Computed values

Compound	Case	Method	Remark	Ir 4f7/2 core-level binding energy (CLBE, Fermi-level reference, aligned to one measured peak) [eV]	Ir 4f7/2 relative binding energy (substrate line set to zero) [eV]
Ir(111), with a quarter layer of O in fcc hollows (2×2)	surface Ir atom (bonded to 9 Ir, and to O of the adsorbate; 1.2 Å below the adsorbate-free surface's top heavy atom) beside intact adsorbed SiMe3(OH), coverage 0.98 per nm²	RPBE ΔSCF on r2SCAN+rVV10 geometries	its lab check passed, but had no case like this	60.45	-0.36